Q: What does r2SCAN give for orthorhombic Ca2Ga3Zn5 (Ibam)?
A: The mean Bader charge (Ca) is 1.40 e, the mean Bader charge (Zn) is -0.27 e and the mean Bader charge (Ga) is -0.48 e.

Task: estimate the r2SCAN result for cubic Ag2MgZr (Fm-3m).
Answer: mean Bader charge (Mg) 1.55 e, mean Bader charge (Zr) 1.46 e and mean Bader charge (Ag) -1.51 e

Q: What does r2SCAN+rVV10 give for monoclinic BaIn2Te4Th (P2/m)?
A: The mean Bader charge (Ba) is 1.37 e, the mean Bader charge (In) is 0.54 e, the mean Bader charge (Th) is 1.99 e and the mean Bader charge (Te) is -1.11 e.

Task: estimate the r2SCAN result for CoSi (C2/m).
Answer: mean Bader charge (Co) -0.54 e and mean Bader charge (Si) 0.54 e

Task: estimate the r2SCAN result for rhombohedral KN2Pa (R-3m).
Answer: mean Bader charge (K) 0.77 e, mean Bader charge (Pa) 2.51 e and mean Bader charge (N) -1.64 e

Q: What does r2SCAN give for rhombohedral Cs3EuF6 (R-3m)?
A: The mean Bader charge (Cs) is 0.92 e, the mean Bader charge (Eu) is 2.24 e and the mean Bader charge (F) is -0.83 e.

Task: estimate the r2SCAN result for orthorhombic Cu2La3O8Sr (Amm2).
Answer: mean Bader charge (Sr) 1.59 e, mean Bader charge (La) 2.11 e, mean Bader charge (Cu) 1.26 e and mean Bader charge (O) -1.31 e

Q: What does r2SCAN+U give for orthorhombic Ba2O5Ti2 (Pmmm)?
A: The mean Bader charge (Ba) is 1.50 e, the mean Bader charge (Ti) is 1.89 e and the mean Bader charge (O) is -1.36 e.

Q: What does r2SCAN give for orthorhombic F8HfNa3 (Cmcm)?
A: The mean Bader charge (Na) is 0.92 e, the mean Bader charge (Hf) is 2.91 e and the mean Bader charge (F) is -0.71 e.

Q: What does r2SCAN give for monoclinic Ca3Pd2Sn4 (C2/m)?
A: The mean Bader charge (Ca) is 1.40 e, the mean Bader charge (Pd) is -1.00 e and the mean Bader charge (Sn) is -0.54 e.

Task: estimate the r2SCAN result for tetragonal Au3MnPd4 (I4/mmm).
Answer: mean Bader charge (Mn) 1.03 e, mean Bader charge (Pd) -0.11 e and mean Bader charge (Au) -0.20 e

Q: What does r2SCAN give for orthorhombic Pd2RhSc5 (Pbam)?
A: The mean Bader charge (Sc) is 1.43 e, the mean Bader charge (Rh) is -2.76 e and the mean Bader charge (Pd) is -2.20 e.

Q: What does r2SCAN give for monoclinic Au2Ca2Ge (C2/c)?
A: The mean Bader charge (Ca) is 1.40 e, the mean Bader charge (Au) is -1.06 e and the mean Bader charge (Ge) is -0.69 e.

Task: estimate the r2SCAN+rVV10 result for monoclinic La4PSb2Te (P2/m).
Answer: mean Bader charge (La) 1.60 e, mean Bader charge (Sb) -1.63 e, mean Bader charge (P) -1.81 e and mean Bader charge (Te) -1.35 e

Q: What does r2SCAN give for Sr2Pt4Al3Sn (P-4m2)?
A: The mean Bader charge (Sr) is 1.43 e, the mean Bader charge (Pt) is -2.18 e, the mean Bader charge (Al) is 1.80 e and the mean Bader charge (Sn) is 0.46 e.

Q: What does r2SCAN give for Nb3W2Mo3 (Immm)?
A: The mean Bader charge (Nb) is 0.52 e, the mean Bader charge (W) is -0.42 e and the mean Bader charge (Mo) is -0.24 e.

Q: What does r2SCAN give for orthorhombic AlGeNi4 (Pmc2_1)?
A: The mean Bader charge (Ni) is -0.53 e, the mean Bader charge (Al) is 1.98 e and the mean Bader charge (Ge) is 0.12 e.

Task: estimate the r2SCAN result for tetragonal Al4CoGe2Sc2 (I4/mmm).
Answer: mean Bader charge (Sc) 1.48 e, mean Bader charge (Co) -4.75 e, mean Bader charge (Al) 1.53 e and mean Bader charge (Ge) -2.17 e

Task: estimate the r2SCAN+rVV10 result for monoclinic ClO4RuTl (C2/m).
Answer: mean Bader charge (Tl) 1.34 e, mean Bader charge (Ru) 2.22 e, mean Bader charge (Cl) -0.50 e and mean Bader charge (O) -0.76 e

Task: estimate the r2SCAN+rVV10 result for monoclinic AlI3 (P2_1/c).
Answer: mean Bader charge (Al) 2.17 e and mean Bader charge (I) -0.72 e

Task: estimate the r2SCAN+U result for FeGa2GeO6 (C2/c).
Answer: mean Bader charge (Fe) 1.48 e, mean Bader charge (Ga) 1.95 e, mean Bader charge (Ge) 2.57 e and mean Bader charge (O) -1.32 e

Task: estimate the r2SCAN+U result for monoclinic CuF6PdSr (C2).
Answer: mean Bader charge (Sr) 1.75 e, mean Bader charge (Cu) 1.46 e, mean Bader charge (Pd) 1.30 e and mean Bader charge (F) -0.75 e

Q: What does r2SCAN give for monoclinic MoO8P2 (P2_1/c)?
A: The mean Bader charge (Mo) is 2.92 e, the mean Bader charge (P) is 3.88 e and the mean Bader charge (O) is -1.33 e.

Q: What does r2SCAN+rVV10 give for orthorhombic InScSe5Sr2 (Cmc2_1)?
A: The mean Bader charge (Sr) is 1.53 e, the mean Bader charge (Sc) is 1.81 e, the mean Bader charge (In) is 1.11 e and the mean Bader charge (Se) is -1.20 e.